With r2SCAN+rVV10, we obtain for a freestanding ZrO$_2$ membrane with (001) faces and 2 cation layers, derived from the polar oIII polymorph (Pca2_1) (polar axis [001], no adsorbates, faces labeled by the initial (as-cut) polarization direction) (remark: not checked against measurements; the film left that phase as it relaxed, and what it became depends on the search) an average Bader charge on the cations of cation plane 1, counting from the surface with positive polarization charge of 2.60 e and an average Bader charge on the cations of cation plane 2, counting from the surface with positive polarization charge of 2.60 e.